We ran PBEsol on HSE06 geometries on the Al_Si–Au_Si center in Si (charge +1, spin 1/2, about Cs symmetry, nucleus: Si with 4 Si at 2.35 to 2.36 Å, 3.77 Å from the atom with the most spin) and found that its net spin within the atom's Voronoi cell is 0.019 electrons.